Computed values

K₃PoS₂ in P6̄2m by r²SCAN+rVV10 → degree of spin polarization of the current -5 %
CrTl₂Br₄ in I4/mmm by r²SCAN+U+rVV10 → degree of spin polarization of the current 100 %